First-principles data

r²SCAN gives MgZnBiSbN4 in I-4m2 (remark: doubtful: it includes the strain energy of another functional's geometry) a ΔE<sub>mix</sub> vs. I-4m2 Mg<sub>2</sub>BiSbN<sub>4</sub> and I-4m2 Zn<sub>2</sub>BiSbN<sub>4</sub> of -5.097 meV/atom.